{"formula": "YScIn2N4", "sg": "Pm", "case": "(001)-plane biaxial strain: +3%, cell clamped out of plane", "xc": "r2SCAN meta-GGA", "reciprocal of the direction-averaged inverse hole effective mass [m_e]": 0.694, "average in-plane stress (tensile positive) [GPa]": 12.11}
{"formula": "Cd4SSe3", "sg": "Cm", "xc": "DFT (PBE)", "remark": "doubtful: it includes the strain energy of another functional's geometry", "formation enthalpy [eV per atom]": -0.62}